Q: What does PBEsol give for UCoGeH2 (P63/mmc)?
A: The bulk modulus B is 156 GPa.

Task: estimate the r²SCAN result for titanium arsenide (Fm-3m).
Answer: calculated density 5.87 g/cc, cohesive energy per atom 4.74 eV per atom and density of states at the Fermi energy 0.623 per eV per atom

Task: estimate the HSE06 result for lithium magnesium oxide (Li10Mg2O7) (C2/m).
Answer: E_form -2.0 eV per atom

Q: What does r²SCAN+U give for V2SiO5 (P-1)?
A: The net magnetization is 0.0 μ_B/atom.

Task: estimate the DD-RSH-CAM with spin-orbit coupling result for beryllium tungsten nitride (BeWN2) (P63mc).
Answer: computed Eg 1.8 eV

Q: What does r²SCAN give for Sr2FeMoO6 (Fm-3m)?
A: The E_form is -2.6 eV per atom.

Q: What does r²SCAN+rVV10 give for the (40-1) surface of Sc6O5F8 (Cm)?
A: The surface energy is 0.5 J/m^2.

Q: What does r²SCAN give for the (001) face of copper tantalum sulfide (CuTaS3) (Pnma)?
A: The surface energy is 0.2 J/m^2.

Q: What does r²SCAN, without spin-orbit coupling, averaged at 300 K, over all directions give for celestine (strontium sulfate) (Pnma)?
A: The ⟨mh*⟩ is 4.09 m₀.

Q: What does rev-vdW-DF2 give for the (101) surface of InBi (P4/nmm)?
A: The surface energy is 0.4 J/m^2.

Q: What does r²SCAN give for the (211) face of sodium barium thorium fluoride (Na3Ba2Th3F18) (Im-3m)?
A: The surface energy is 0.6 J/m^2.

Q: What does r²SCAN+rVV10 give for the (10-1) surface of Ti2Te3S (C2/m)?
A: The work function is 5.1 eV.

Task: estimate the r²SCAN result for europium beryllium silicide (Eu2BeSi3) (P63/mmc).
Answer: bulk modulus B 68 GPa

Q: What does r²SCAN give for hafnium chromium carbide (Hf2Cr2C3) (C2/m)?
A: The bulk modulus B is 194 GPa.

Q: What does r²SCAN give for Zr8B5AsN4 (R-3m)?
A: The cell volume per atom is 12 A^3/atom.

Q: What does r²SCAN+rVV10 give for titanium nitride fluoride (P4/mmm)?
A: The cell volume per atom is 11 A^3/atom.